Within DFT (PBEsol), CoFeO2 (P4/mmm, no. 123) (biaxial ε_∥ = -1.5%, (001) plane) (remark: not the ground state) is found to have a volume of 9.2 A^3/atom.